Calculated properties

formula & symmetry & method & remark & result \\
\hline
double perovskite Sr2GdRuO6 & - & r²SCAN & - & largest atomic magnetic moment 6.82 μ_B; net magnetization 0.00 T; energy gain of the FM state over the most stable alternative spin configuration -36 meV per magnetic atom \\
Y10Ga3Si3 & P-62m & r2SCAN+rVV10 & - & largest atomic magnetic moment 0.05 μ_B; net magnetization 0.01 T; absolute spin polarisation at the Fermi level 10 % \\
Ag8Hg8NiSb7Se16 & P1 & r2SCAN+rVV10 & the magnetic order is undecided & largest atomic magnetic moment 1.32 μ_B; net magnetization 0.00 T; absolute spin polarisation at the Fermi level 0.00 %; energy gain of the FM state over the most stable alternative spin configuration -4 meV per magnetic atom \\
La3AuSi3 & C2/m & r²SCAN & the magnetic order is undecided & largest atomic magnetic moment 0.19 μ_B; net magnetization 0.00 T; absolute spin polarisation at the Fermi level 0.00 %; energy gain of the FM state over the most stable alternative spin configuration -3 meV per magnetic atom \\